First-principles data

Q: What does r²SCAN give for Sc<sub>4</sub>N<sub>2</sub>S<sub>3</sub> (space group C2/m) (300 K)?
A: The median v<sub>g</sub> (heat carriers, lowest-κ direction) is 2.5 km s⁻¹ and the median relaxation time of heat-carrying phonons along the lowest-κ direction is 8.4 ps.

Task: estimate the r²SCAN result for Tm(SeO3)Cl (space group Pnma) (at 600 K).
Answer: median v<sub>g</sub> (heat carriers, lowest-κ direction) 1.4 km s⁻¹ and median relaxation time of heat-carrying phonons along the lowest-κ direction 3.3 ps

Q: What does r²SCAN give for CuMoO<sub>3</sub>F<sub>2</sub> (space group P2<sub>1</sub>/m) (300 K)?
A: The median v<sub>g</sub> of heat-carrying phonons along the κ<sub>max</sub> direction is 2.2 km s⁻¹ and the τ<sub>median</sub> of heat carriers along the axis of largest κ is 1.4 ps.

Task: estimate the r²SCAN result for CaMoN<sub>3</sub> (space group C2/m) (300 K).
Answer: median v<sub>g</sub> (heat carriers, lowest-κ direction) 2.3 km s⁻¹ and median relaxation time of heat-carrying phonons along the lowest-κ direction 8.6 ps

Q: What does r²SCAN give for tetragonal As2LaO2YZn2 (space group P4mm) (temperature: 600 K)?
A: The median v<sub>g</sub> (heat carriers, lowest-κ direction) is 2.0 km s⁻¹ and the median relaxation time of heat-carrying phonons along the lowest-κ direction is 13 ps.

Task: estimate the r²SCAN+rVV10 result for A7 P (space group R-3m) (at 600 K).
Answer: median v<sub>g</sub> (heat carriers, lowest-κ direction) 2.3 km s⁻¹ and median relaxation time of heat-carrying phonons along the lowest-κ direction 4.3 ps

Q: What does r²SCAN+rVV10 give for GdScBr<sub>6</sub> (space group C2) (300 K)?
A: The median v<sub>g</sub> of heat-carrying phonons along the κ<sub>max</sub> direction is 1.0 km s⁻¹ and the τ<sub>median</sub> of heat carriers along the axis of largest κ is 9.2 ps.

Q: What does r²SCAN give for CaGeSeO<sub>6</sub> (space group P-31c) (600 K)?
A: The median v<sub>g</sub> (heat carriers, lowest-κ direction) is 2.3 km s⁻¹ and the median relaxation time of heat-carrying phonons along the lowest-κ direction is 5.6 ps.

Q: What does r²SCAN give for Ga<sub>5</sub>P<sub>3</sub>Se<sub>3</sub> (space group Pmm2) (600 K)?
A: The median v<sub>g</sub> (heat carriers, lowest-κ direction) is 1.7 km s⁻¹ and the median relaxation time of heat-carrying phonons along the lowest-κ direction is 29 ps.

Q: What does r²SCAN+rVV10 give for ZnWO<sub>4</sub> (zinc tungstate) (space group C2/c) (300 K)?
A: The median v<sub>g</sub> of heat-carrying phonons along the κ<sub>max</sub> direction is 2.3 km s⁻¹ and the τ<sub>median</sub> of heat carriers along the axis of largest κ is 11 ps.

Task: estimate the r²SCAN+rVV10 result for CsCd4P3 (space group P4/mmm) (at 300 K).
Answer: median v<sub>g</sub> of heat-carrying phonons along the κ<sub>max</sub> direction 1.2 km s⁻¹ and τ<sub>median</sub> of heat carriers along the axis of largest κ 7.4 ps

Q: What does r²SCAN+rVV10 give for MnS<sub>2</sub> (manganese disulfide) (space group P-3m1) (300 K)?
A: The median v<sub>g</sub> (heat carriers, lowest-κ direction) is 0.89 km s⁻¹ and the median relaxation time of heat-carrying phonons along the lowest-κ direction is 20 ps.

Task: estimate the r²SCAN+rVV10 result for Pt<sub>2</sub>SnO<sub>6</sub> (space group C2/m) (300 K).
Answer: median v<sub>g</sub> of heat-carrying phonons along the κ<sub>max</sub> direction 3.5 km s⁻¹ and τ<sub>median</sub> of heat carriers along the axis of largest κ 23 ps

Q: What does r²SCAN+rVV10 give for Nb3SeI3Br4 (space group P3m1) (at 300 K)?
A: The median v<sub>g</sub> of heat-carrying phonons along the κ<sub>max</sub> direction is 1.7 km s⁻¹ and the τ<sub>median</sub> of heat carriers along the axis of largest κ is 20 ps.

Task: estimate the r²SCAN+U result for Ca<sub>2</sub>NiTe<sub>4</sub>O<sub>10</sub>Cl<sub>2</sub> (space group P-1) (300 K).
Answer: median v<sub>g</sub> of heat-carrying phonons along the κ<sub>max</sub> direction 1.5 km s⁻¹ and τ<sub>median</sub> of heat carriers along the axis of largest κ 3.0 ps

Q: What does r²SCAN give for Y2CuP2O (space group C2/m) (at 300 K)?
A: The median v<sub>g</sub> (heat carriers, lowest-κ direction) is 2.0 km s⁻¹ and the median relaxation time of heat-carrying phonons along the lowest-κ direction is 14 ps.